Calculated properties

* Ge4SeS3 (#2), chlorine replacing sulfur (Cl_S), ordered alloy, site 2i, nearest neighbors Ge ×3, mean distance 2.44 Å, μ set to pure-element values: r²SCAN+rVV10 with HSE06 band edges (remark: not checked against measurements) formation energy with Fermi level in mid gap 0.01 eV, most stable charge with Fermi level in mid gap 1 e
* C (Fd-3m), Sr on C's site, charge +1, 3 unpaired electrons, no free-carrier scattering, 1e20 defects/cm³: HSE06 (partly with r²SCAN force constants) + T-matrix and Boltzmann transport (remark: the same calculation in r2SCAN missed its lab check on dopants that give free carriers; leaves out scattering by the defect's spin or reorientation; from a small supercell, whose images affect the defect strongly) reduction of the lattice thermal conductivity at 300 K 83 %, added thermal resistivity at 300 K 1.9 m K/kW
* amorphous gallium zinc oxide with an atomic Ga:Zn ratio of 1:5, Zn atom (with a share of the trapped electrons; neighbours O at 2.03, 2.04 and 2.08 Å; nearest metal Ga at 2.48 Å; 2.61 Å from the defect) at interstitial H (charge -1; as a hydroxyl; nearest metals Zn at 2.4 Å, Zn at 2.5 Å, Zn at 2.5 Å, Zn at 2.6 Å and Ga at 2.8 Å): r2SCAN (remark: a learned potential made the glass; metals trap two of the electrons, and in HSE06 such forms are almost never as stable as charge +1; includes a lasting rearrangement of the glass) gain of s electrons in the atom's sphere (relative to the same atom without the defect) 0.05
* reaction Si2H6* → 2 SiH3* on Si-terminated CoSi2(111) precovered with 0.7 iPr-dad per nm², 1.49 nm² cell, iPr-dad: 1,4-diisopropyl-1,4-diazabutadiene: optB88-vdW//rev-vdW-DF2 (remark: the same calculation in rev-vdW-DF2 missed its lab check on clean surfaces' barriers) activation barrier from the adsorbed reactant 0.91 eV, reverse activation barrier from the separately adsorbed products 2.29 eV, energy of the transition state relative to the gas-phase reactant 0.33 eV
* Si(100)-(2×1), with one NH2 and one H on each dimer, and every NH2 on the same side of the row, O atom (bonded to 2 Si of the surface; O-surface Si 1.63 to 1.71 Å) of reacted RuO4 (split into ORu (on Si) and 3 × O (on Si)), coverage 0.85 per nm²: r²SCAN ΔSCF on r²SCAN+rVV10 geometries (remark: its lab check passed, but had no case like this; other products may be lower) core-level O 1s binding energy (from the vacuum level of the adsorbate-free surface, calibrated to one measured line) 534.98 eV
* the reaction Sc(Me-amd)Cp2* → Sc(Me-amd)(Cp)* + (Cp)* on Al/Sc-terminated Al3Sc(111) precovered with 6.9 H per nm², 2.03 nm² cell, Me-amd: N,N'-dimethylacetamidinate: rev-vdW-DF2 (remark: this method missed its lab check on clean surfaces' barriers; the search may have missed a lower arrangement of the layer; the barrier may be far too high, as the top wasn't joined to the reactant; no saddle, as the path falls straight to the products) energy of the proposed path's top above the adsorbed reactant 0.65 eV
* amorphous indium gallium oxide with an atomic In:Ga ratio of 1:5, O atom (bonded to 3 Ga at 1.88 to 1.91 Å), melt-quench model no. 8, without defects: r²SCAN with semicore states (remark: such values missed their lab check; a learned potential made the glass) quadrupole coupling C_Q of ¹⁷O 5.75 MHz
* vapor-phase ligand metathesis of ScBr3 with SiH(CH3)3 giving ScHBr2 and SiBr(CH3)3: PW6B95-D3(BJ)//ωB97X-D3(BJ) (remark: not checked against measurements) reaction enthalpy at 298 K 114.1 kJ/mol
* Cl loss from adsorbed AlCl3 to give AlCl2* and Cl* on the Al/Ir termination of IrAl(110) in the presence of preadsorbed Ir (15.6 atoms nm⁻²), lateral cell area: 1.02 nm²: harmonic transition-state theory on RPBE//rev-vdW-DF2 (remark: may be too fast, as any rise to the separated fragments isn't counted) log10 of the reaction probability per collision from the gas (300 °C) 0.0
* Ge (Fd-3m) with Se on 3.12% of the Ge sites (1.4×10²¹ cm⁻³), periodic array of neutral dopants, at the undoped r2SCAN lattice, no spin-orbit coupling, conduction band edge taken at L: TASK on r²SCAN geometries (remark: not checked against measurements; its carriers are neither clearly free nor bound) calculated mean energy of the impurity band in the gap (above the valence band edge) 0.92 eV, calculated bottom of the impurity band in the gap (above the valence band edge) 0.16 eV, calculated top of the impurity band in the gap (above the valence band edge) 1.18 eV, filling of the impurity band in the gap 94 %, share on Se of the impurity band in the gap 12 %, share on Se's neighbors of the impurity band in the gap 42 %
* corundum (aluminum oxide), carbon–germanium complex (C_O–Ge_Al), lowest formation energy configuration for each q: DD-r²SCAN (remark: not checked against measurements) transition level above valence band (+1/0) 3.89 eV, pressure coefficient of the transition level's height above the valence band (+1/0) 1 meV/GPa, pressure coefficient of the transition level's depth below the conduction band (+1/0) 49 meV/GPa
* rutile-structured GeO2 (110) surface without adsorbates, etch step *GeBr3 + HBr(g) → *GeBr3-Br + H (on 1 O) (HBr splitting its H-Br bond; once the site has reacted with 3 HBr), 1.07 nm² slab model: HSE06-D3(BJ)//r²SCAN+rVV10 (remark: not checked against measurements; other bonds change too; sensitive to the slab's thickness) reaction energy (from the separated reactants to the product) -1.93 eV
* initially clean asymmetric-dimer Ge(100)-p(2×2) with F added to a coverage of 12.5 × 10¹⁴ atoms/cm², recoil ejection of GeF from the surface, E_kick = 5.754 eV away from the surface along its normal, on GeF as a whole, single run, 2 Ge-Ge and 2 Ge-F anchoring bonds, Ge 1.73 Å below the topmost atom, 1.28 nm² cell, 0 K: r²SCAN molecular dynamics largest displacement in the slab (as the GeF comes clear) 0.85 Å
* InGaZnO4 (R3m) with W on 4% of the Ga sites (4.9×10²⁰ cm⁻³), crystal with Ga and Zn in separate layers, periodic array of neutral dopants, at the undoped r2SCAN lattice, site symmetry 3m, no spin-orbit coupling: TASK on r²SCAN geometries (remark: not checked against measurements; another form is close in energy, and other methods may prefer it) share of the conduction band edge on W 0.5 %, spin splitting of the conduction band edge (minority minus majority) 0.023 eV
* aluminum nitride (AlN), osmium replacing aluminum (Os_Al), charge -1, spin 1, about C3v symmetry, nucleus: N with 4 Al at 1.88 to 1.90 Å, 3.61 Å from the atom with the most spin, mean of 3 alike: r²SCAN on HSE06 geometries quadrupole coupling eQVzz/h of ¹⁴N -0.12 MHz, net spin on the atom (in its Voronoi cell) 0.012 electrons
* HZO (HfZrO4) (#7), yttrium–vacancy complex (Y_Zr–V_O), polar orthorhombic phase, Hf and Zr in alternate (001) planes, charge 0, spin 1/2, on the O site with 1 Hf and 2 Zr at a mean 2.11 Å, about C1 symmetry, nucleus: O with 2 Hf at 2.04 to 2.13 Å and 1 Zr at 2.17 Å, 2.13 Å from the atom with the most spin: r²SCAN on HSE06 geometries quadrupole coupling eQVzz/h of ¹⁷O 2.15 MHz, net spin on the atom (in its Voronoi cell) 0.034 electrons
* Si3H8* → SiH3SiHSiH3* + H* on Si-terminated tetragonal WSi2(112) with 14.5 preadsorbed Si atoms/nm², lateral cell area: 1.24 nm²: rev-vdW-DF2 (remark: this method missed its lab check on clean surfaces' barriers; the surface itself rearranges; the layer rearranges into a lower form than its reference; an adsorbed state may be short-lived; the search may have missed a lower arrangement of the layer) activation barrier from the adsorbed reactant 0.38 eV
* single F atom inserted into amorphous W64B20N16, mean of the supercells, without zero-point correction: r2SCAN (remark: not checked against measurements; one hop may have a higher saddle; a cell of the glass isn't fully settled; the settled glass's own saddles weren't calculated, which makes the barrier unsure; an unconverged hop may be higher; leaves out a cell with no converged saddle; for H in metallic glasses such barriers are mostly above the measured ones; a learned potential made the glass) activation energy of permeation (per atom, from F2 gas) 0.54 eV
* reaction Cu(dmap)2* → Cu(dmap)* + dmap* on Al-terminated θ-CuAl2(001) precovered with 10.9 O per nm², 1.83 nm² cell, dmap: 1-dimethylamino-2-propoxide: harmonic transition-state theory on optB88-vdW//rev-vdW-DF2 (remark: the same calculation in rev-vdW-DF2 missed its lab check on clean surfaces' barriers; the surface itself rearranges; the layer rearranges into a higher form than its reference, and a lower one may exist; an adsorbed state may be short-lived; it may split as it lands; the layer has a lower arrangement that the search missed) log10 of the forward rate constant in s⁻¹ (200 °C) 7.1, log10 of the forward rate constant in s⁻¹ (300 °C) 7.8, log10 of the forward rate constant in s⁻¹ (400 °C) 8.4
* Si0.5Ge0.5(100)-(2×1):H surface with one H bonded to each dimer atom, recoil ejection of SiH from the surface, outward normal kick, whole SiH moiety, anchored by 2 Si-Si and 1 Si-Ge back-bonds, Si 1.54 Å below the highest atom, 1.22 nm² cell, 0 K: r²SCAN molecular dynamics (remark: not checked against measurements; a weaker kick sends it skimming sideways, and might free it in the end) threshold recoil energy 9.28 eV, ratio of the threshold recoil energy to the frozen-atom removal energy 1.34
* Ag-decorated Σ9 (114)[1-10] symmetric tilt grain boundary in fcc Cu, substituted for Cu, areal solute concentration 0.92 atoms/nm²: LAK + Landauer transport (remark: the same calculation in r2SCAN missed its lab check on pure metals' clean boundaries; a lower structure may exist; may not be converged) specific resistance added to the clean boundary's 0.004 fΩ m², specific resistance 0.126 fΩ m², mean electron reflection probability 12.5 %, Landauer conductance per area 0.9894 ×10¹⁵ S/m²
* fluorine at the Σ3 (111)[1-10] symmetric tilt grain boundary in fcc aluminum, areal solute density 1/0.83 nm⁻²: RPBE (remark: only its sign in r2SCAN was checked against measurements) Rice-Wang change in the work of separation per solute atom (negative if embrittling) (solute left where the cleavage finds it) -1.31 eV
* Al in place of Hf at the (101) twin boundary in m-HfO2, substituting on the most open Hf site, charge -1, one solute atom per 0.82 nm²: r2SCAN (remark: not checked against measurements; no finite-size charge correction) segregation energy from a substitutional site in bulk HfO2 (negative if bound) -0.44 eV
* tungsten mononitride (WN) (#221), Nb_i diffusion: r2SCAN Bader charge of Nb (at the transition state) 1.55 e, magnetic moment of Nb (at the transition state) 0 μB, relaxation volume (at the transition state) 18.1 Å³, shortest Nb-N distance (at the transition state) 2.04 Å
* bare Co(0001) substrate, ordered monolayer of the alcohol C12H26O (R-OH → RO* + ½ H2, R = dodecyl), packing density 3.81 molecules/nm², 1 per supercell: rev-vdW-DF2 (remark: not checked against measurements) reaction energy per molecule (from the uncoated surface and the gas, negative if favourable) -1.72 eV, reaction energy per area (from the uncoated surface and the gas, negative if favourable) -6.6 eV/nm², work function of the uncoated surface 5.22 eV
* RuO2/o-Hf0.5Zr0.5O2/RuO2 stack in short circuit ((001)-oriented Pca2_1 film, O-terminated (100) electrodes), 8 cation planes thick, ordered alloy, rutile RuO2 strained to fit the film, abrupt single-domain model, polarization counted from cubic fluorite, with 1/2 N added for each outermost cation at its top interface: spin-polarized r²SCAN+rVV10 on geometries relaxed without spin (remark: not checked against measurements; an energy is sensitive to spin) energy difference between the polarities (polarized up minus down) -0.64 J/m²
* transition state in the aqueous oxidation of the Si-H bond of SiH2(GeH3)-H (a cluster model of SiGe) by H2O2 with HCl, 3 further explicit waters, etchant at 1 mol/L, its parts already together, one-step oxidation; at this point: Si-O forms, H-O forms, Si-H breaks, O-O breaks and H transfer: ωB97M-V/SMD//B3LYP-D4 (remark: probably too high, as this functional overestimates saddles with a long O-O bond) Si-H Wiberg bond order (bond to the leaving group) 0.65, intrinsic atomic orbital charge on the central Si 0.50 e, intrinsic atomic orbital charge on the leaving H -0.03 e, Si-O Wiberg bond order (forming bond) 0.11
* magnesium oxide (MgO), scandium–scandium complex (Sc_Mg–Sc_Mg), lowest formation energy configuration for each q: HSE06 (remark: the supercell may bias an open shell's anisotropy; not checked against measurements) change in formation energy at a hydrostatic volume change of -1.5% (charge 0) 173 meV, change in formation energy at a hydrostatic volume change of +1.5% (charge 0) -165 meV, change in formation energy at -2% biaxial strain in the (001) plane in the most favourable orientation (charge 0) 338 meV, change in formation energy at +2% biaxial strain in the (001) plane in the most favourable orientation (charge 0) -277 meV, change in formation energy at -1% strain under uniaxial stress along [110] in the most favourable orientation (charge 0) 30 meV, change in formation energy at +1% strain under uniaxial stress along [110] in the most favourable orientation (charge 0) -109 meV
* tantalum nitride (TaN) (#187), I bound to the N vacancy, iodine with 6 Ta and 8 N in its coordination shell: r2SCAN shortest I-Ta distance 2.46 Å, shortest I-N distance 2.96 Å, distance of I from the nearest ideal N site (a vacated one) 0.00 Å
* tantalum aluminum carbide Ta2AlC (#194), scandium replacing tantalum (Sc_Ta): r2SCAN (remark: not checked against measurements) solution energy (against bulk Sc and bulk Ta) -0.52 eV
* CH3OH* → CH2OH* + H* on Ir(211) precovered with 12.8 F/nm², lateral cell area: 1.09 nm²: rev-vdW-DF2 C-H distance in the transition state (breaking bond) 1.46 Å, magnitude of the transition state's imaginary frequency (rigid slab) 735 cm-1, net Bader charge on the adsorbate in the transition state 0.49 e, zero-point correction to the forward barrier -0.16 eV
* reaction Al(CH3CH(CH2)CH3)2(iPr-amd)* → Al(CH3CH(CH2)CH3)(iPr-amd)* + CH3CH(CH2)CH3* on Al-terminated NiAl(100), iPr-amd: N,N'-diisopropylacetamidinate: harmonic transition-state theory on optB88-vdW//rev-vdW-DF2 (remark: the same calculation in rev-vdW-DF2 missed its lab check on barriers) log10 of the forward rate constant in s⁻¹ (200 °C) 7.3, log10 of the forward rate constant in s⁻¹ (300 °C) 8.3, log10 of the forward rate constant in s⁻¹ (400 °C) 9.0, log10 of the backward rate constant in s⁻¹ (300 °C, per site at unit coverages) -4.9, log10 of the reaction probability per collision from the gas (300 °C) 0.0